First-principles data

ωB97X-D3(BJ) gives gaseous Ti(CH2SiH2CH2SiH2Cl)Cl3 a net dipole moment of 1.79 D.
scalar-relativistic r²SCAN gives the isolated neutral Tc–Pb diatomic system (lowest state found, a positive value means Pb is the positive end of the dipole) a dipole moment with the atoms 1.5 Å apart of -0.58 D, a dipole moment with the atoms 1.6 Å apart of 0.13 D, a dipole moment with the atoms 1.8 Å apart of -0.05 D, a dipole moment with the atoms 2 Å apart of -1.45 D, a dipole moment with the atoms 2.2 Å apart of -1.47 D and a dipole moment with the atoms 2.4 Å apart of -1.42 D.
ωB97X-D3(BJ) predicts that gaseous Si(OCH3)2(Si(OH)3)(CH2CH2CH3) has a net dipole moment of 1.68 D.
ωB97M-V without VV10//ωB97X-D3(BJ) gives gaseous MoF5(NHtBu) (name: (tert-butylamido)pentafluoromolybdenum) a net dipole moment of 5.69 D.
PBE0-D3(BJ) gives gaseous BH3(CO) a magnitude of the dipole moment of 1.33 D, a HOMO energy level of -9.59 eV, a computed E_LUMO − E_HOMO of 8.22 eV, a zero point energy of 96.3 kJ/mol, a standard molar entropy at 298 K of 250 J/(mol K) and a harmonic ν̃ of the most intense IR band of 2243 cm⁻¹.
ωB97M-V without VV10//ωB97X-D3(BJ) gives gaseous NI3 (name: nitrogen triiodide) a net dipole moment of 0.69 D.
scalar-relativistic r²SCAN predicts that an isolated pair of neutral Rh and Ta atoms (lowest electronic state found, positive if the Ta end is positive) has a dipole moment with the atoms 1.4 Å apart of 0.55 D, a dipole moment with the atoms 1.5 Å apart of 0.76 D, a dipole moment with the atoms 1.6 Å apart of 1.13 D, a dipole moment with the atoms 1.8 Å apart of 1.80 D and a dipole moment with the atoms 2 Å apart of 2.12 D.
PBE0-D3(BJ) predicts that gaseous [Zn(OiPr)2]2 has a magnitude of the dipole moment of 0.20 D, a HOMO energy level of -6.96 eV, a computed E_LUMO − E_HOMO of 6.34 eV, a zero point energy of 1030.7 kJ/mol, a standard molar entropy at 298 K of 725 J/(mol K) and a harmonic ν̃ of the most intense IR band of 1196 cm⁻¹.
PBE0-D3(BJ) gives gaseous IrF6 a molecular dipole of 0.00 D, a HOMO energy level of -11.24 eV, a computed frontier orbital energy gap of 4.10 eV, a zero-point vibration energy of 39.3 kJ/mol and a standard molar entropy at 298 K of 355 J/(mol K).
ωB97M-V without VV10//ωB97X-D3(BJ) gives gaseous GeCl(OH)3 (name: chlorotrihydroxygermane) a net dipole moment of 1.01 D.
PBE0-D3(BJ) predicts that gaseous HfF4(C2H4) has a magnitude of the dipole moment of 3.01 D, a HOMO energy level of -9.25 eV, a computed E_LUMO − E_HOMO of 7.86 eV, a zero point energy of 160.7 kJ/mol, a standard molar entropy at 298 K of 428 J/(mol K) and a harmonic ν̃ of the most intense IR band of 639 cm⁻¹.
ωB97M-V without VV10//ωB97X-D3(BJ) predicts that gaseous SnCl3(StBu) (name: (tert-butanethiolato)trichlorotin) has a net dipole moment of 3.89 D.
ωB97M-V without VV10//ωB97X-D3(BJ) gives gaseous Si(SiH3)3 (name: tris(silyl)silicon) a net dipole moment of 0.09 D.
PBE0-D3(BJ) gives gaseous TaEt2 a magnitude of the dipole moment of 0.59 D, a HOMO energy level of -4.90 eV, a computed E_LUMO − E_HOMO of 3.23 eV, a zero point energy of 324.2 kJ/mol, a standard molar entropy at 298 K of 393 J/(mol K) and a harmonic ν̃ of the most intense IR band of 3042 cm⁻¹.
PBE0-D3(BJ) predicts that gaseous [Cu(OEt)]2 has a magnitude of the dipole moment of 4.36 D, a HOMO energy level of -5.69 eV, a computed E_LUMO − E_HOMO of 4.11 eV, a zero point energy of 366.0 kJ/mol, a standard molar entropy at 298 K of 448 J/(mol K) and a harmonic ν̃ of the most intense IR band of 1134 cm⁻¹.
ωB97M-V without VV10//ωB97X-D3(BJ) predicts that gaseous WCp (name: (cyclopentadienyl)tungsten) (remark: a ground state's spin is unsure; a structure keeps a stray imaginary mode) has a net dipole moment of 1.56 D.
PBE0-D3(BJ) predicts that gaseous InF3(CO) has a magnitude of the dipole moment of 2.99 D, a HOMO energy level of -10.67 eV, a computed E_LUMO − E_HOMO of 7.90 eV, a zero point energy of 31.4 kJ/mol, a standard molar entropy at 298 K of 385 J/(mol K) and a harmonic ν̃ of the most intense IR band of 619 cm⁻¹.
ωB97M-V without VV10//ωB97X-D3(BJ) gives gaseous Ti(SH)3 (name: tris(sulfanyl)titanium) a net dipole moment of 1.09 D.
ωB97M-V without VV10//ωB97X-D3(BJ) gives gaseous MoCp(allyl)(CO)2 (name: (allyl)dicarbonyl(cyclopentadienyl)molybdenum) a net dipole moment of 3.90 D.
ωB97M-V without VV10//ωB97X-D3(BJ) gives gaseous GaMe(OAc) (name: (acetato)(methyl)gallium) a net dipole moment of 0.97 D.
PBE0-D3(BJ) predicts that gaseous W(CO)5(NCMe) (NCMe: acetonitrile) has a magnitude of the dipole moment of 8.28 D, a HOMO energy level of -6.14 eV, a computed E_LUMO − E_HOMO of 4.55 eV, a zero point energy of 233.6 kJ/mol, a standard molar entropy at 298 K of 531 J/(mol K) and a harmonic ν̃ of the most intense IR band of 2056 cm⁻¹.
ωB97X-D3(BJ) predicts that gaseous RhH(NH2)Cl(PF3)2 has a net dipole moment of 4.02 D.
PBE0-D3(BJ) predicts that gaseous Zr(SiH3)(OMe)3 has a magnitude of the dipole moment of 4.26 D, a HOMO energy level of -6.47 eV, a computed E_LUMO − E_HOMO of 5.88 eV, a zero point energy of 388.2 kJ/mol, a standard molar entropy at 298 K of 532 J/(mol K) and a harmonic ν̃ of the most intense IR band of 1204 cm⁻¹.
ωB97X-D3(BJ) predicts that gaseous WOCl3I has a net dipole moment of 0.72 D.